First-principles data

At the r²SCAN level, the recoil ejection of HfF from the surface of initially bare monoclinic HfO2(-111), then modified (O replaced by 2 F: 0.8 per nm²) (kick along the outward normal to the group HfF as a whole with ligands that it shared with its neighbours, which has 6 Hf-O and 2 F-Hf bonds to the surface and whose Hf lies 1.59 Å below the highest atom, 1.31 nm² cell at 0 K) shows a mean Bader charge of the O bonded to it (before the kick) of -1.31 e.

At the r²SCAN level, the recoil ejection of AlF from the surface of fluorinated α-Al₂O₃(11̄02) with 8.2 terminal F and 8.2 bridging F per nm² (kick away from the surface along its normal, on AlF as a whole, 3 Al-O and 2 Al-F anchoring bonds, Al 1.57 Å below the topmost atom, 1.22 nm² cell, 0 K) shows a mean Bader charge of the O bonded to it (before the kick) of -1.66 e.